r2SCAN+D3(BJ) run on ordered In0.2Ga0.8As0.8Sb0.2 (Imm2, No. 44) finished: calculated smallest direct gap = 0.384 eV
hybrid DFT (HSE06) run on Sn2BiSbSe5(010) surface (Cm, No. 8), 5.8 Å thick layer finished: calculated smallest direct gap = 1.642 eV
sX-LDA run on ordered Sc0.25In0.5Al0.25N (R3m, No. 160) finished: calculated smallest direct gap = 2.424 eV
HISS run on GeSbTe3 (R-3, No. 148) finished: calculated smallest direct gap = 0.799 eV